Calculated properties

InNiZr₂Li in Cmmm, -1% biaxial strain parallel to (001) / DFT (PBE) / calculated band gap 0.00 eV
In2AuSb3 in P-3m1 / r2SCAN meta-GGA / D(E) averaged from about 0.2 eV below to about 0.2 eV above EF 0.520 states/eV per atom
ordered GaSe₀.₅S₀.₅ in P6₃mc, under uniaxial strain of +2% in the [11̄00] direction, other dimensions fixed / PBE+D3 / harmonic mean of the directional hole effective masses 0.301 m0 / strain-induced change in total energy 2.886 meV atom⁻¹ / σ (uniaxial, tension positive) 1.779 GPa
TiZrPtS₆, 2D slab / PBE+rVV10L / E_vac − E_CBM 5.22 eV